{"compound": "α-AlF3, (11-20) surface", "system": "reaction Al* + 3 F* + 3 HCl(g) → Al vacancy + AlCl3(g) + 3 HF(g) at a top Al atom (originally bonded to 5 F), 1.39 nm² surface cell", "method": "HSE06-D3(BJ)//r²SCAN+rVV10", "remark": "r2SCAN+rVV10 missed its lab check on which materials etch", "overall reaction energy per atom removed [eV]": 4.38}
{"compound": "SnO2(s)", "space_group": "P42/mnm", "system": "etch reaction SnO2(s) + 4 Hacac(g) → Sn(acac)4(g) + 2 H2O(g)", "method": "ωB97M-V//r²SCAN+rVV10", "remark": "only r2SCAN+rVV10 has a lab check's verdict", "overall reaction energy per atom removed [eV]": 1.04}
{"compound": "(001) surface of SnF4", "system": "reaction Sn* + 4 F* + HCOOH(g) → Sn vacancy + SnF3(HCOO)(g) + HF(g) at a top Sn atom (originally bonded to 6 F), 1.65 nm² surface cell", "method": "r²SCAN+rVV10", "remark": "this method missed its lab check on which materials etch", "overall reaction energy per atom removed [eV]": 4.33}
{"compound": "bulk GaF3", "space_group": "R-3c", "system": "etch reaction GaF3(s) + 3 HCOOH(g) → Ga(HCOO)3(g) + 3 HF(g)", "method": "ωB97M-V//r²SCAN+rVV10", "remark": "only r2SCAN+rVV10 has a lab check's verdict", "overall reaction energy per atom removed [eV]": 2.10}
{"compound": "(01-12) surface of InF3", "system": "reaction In* + 3 F* + Hacac(g) → In vacancy + InF2(acac)(g) + HF(g) at a top In atom (originally bonded to 6 F), 1.17 nm² surface cell", "method": "ωB97M-V//r²SCAN+rVV10", "remark": "r2SCAN+rVV10 missed its lab check on which materials etch", "overall reaction energy per atom removed [eV]": 3.89}
{"compound": "(10-14) surface of CoCl2", "system": "reaction Co* + 2 Cl* + 2 HBr(g) → Co vacancy + CoBr2(g) + 2 HCl(g) at a top Co atom (originally bonded to 5 Cl), 1.49 nm² surface cell", "method": "ωB97M-V//r²SCAN+rVV10", "remark": "r2SCAN+rVV10 missed its lab check on which materials etch", "overall reaction energy per atom removed [eV]": 2.85}
{"compound": "(001) surface of CuCl2", "system": "reaction Cu* + 2 Cl* + TMEDA(g) → Cu vacancy + CuCl2(TMEDA)(g) (TMEDA = tetramethylethylenediamine) at a top Cu atom (originally bonded to 4 Cl), 1.67 nm² surface cell", "method": "RPBE//r²SCAN+rVV10", "remark": "not checked against measurements; a lower magnetic state may exist; its electronic state is in doubt", "overall reaction energy per atom removed [eV]": 0.31}
{"compound": "β-ZrF4(100) slab", "system": "reaction Zr* + 4 F* + 4 Hacac(g) → Zr vacancy + Zr(acac)4(g) + 4 HF(g) at a top Zr atom (originally bonded to 6 F), 1.54 nm² surface cell", "method": "HSE06-D3(BJ)//r²SCAN+rVV10", "remark": "r2SCAN+rVV10 missed its lab check on which materials etch", "overall reaction energy per atom removed [eV]": 3.27}
{"compound": "β-ZrF4(100) slab", "system": "reaction Zr* + 4 F* + CO(g) → Zr vacancy + ZrF4(CO)(g) at a top Zr atom (originally bonded to 6 F), 1.54 nm² surface cell", "method": "rev-vdW-DF2//r²SCAN+rVV10", "remark": "not checked against measurements", "overall reaction energy per atom removed [eV]": 2.29}
{"compound": "chlorinated monoclinic HfO2(-111) surface at a Cl coverage of 9.2 nm⁻²", "system": "reaction Hf* + 4 Cl* + 2 H2(g) → Hf vacancy + HfH2Cl2(g) + 2 HCl(g) at a top Hf atom (originally bonded to 4 O and 3 Cl), 1.31 nm² surface cell", "method": "rev-vdW-DF2//r²SCAN+rVV10", "remark": "r2SCAN+rVV10 missed its lab check on which materials etch; includes the strain of a crowded layer; may include a rearrangement of the surface", "overall reaction energy per atom removed [eV]": 4.88}
{"compound": "fivefold site on the (100) surface of ScF3", "system": "reaction Sc* + 3 F* + 3 HCOOH(g) → Sc vacancy + Sc(HCOO)3(g) + 3 HF(g) at a top Sc atom (originally bonded to 5 F), 1.62 nm² surface cell", "method": "HSE06-D3(BJ)//r²SCAN+rVV10", "remark": "r2SCAN+rVV10 missed its lab check on which materials etch; the vacancy's form may be peculiar to r2SCAN+rVV10", "overall reaction energy per atom removed [eV]": 5.47}
{"compound": "NiCl2(s)", "space_group": "R-3m", "system": "etch reaction NiCl2(s) + 2 HCOOH(g) → Ni(HCOO)2(g) + 2 HCl(g)", "method": "HSE06-D3(BJ)//r²SCAN+rVV10", "remark": "only r2SCAN+rVV10 has a lab check's verdict; another spin state is close in energy", "overall reaction energy per atom removed [eV]": 3.01}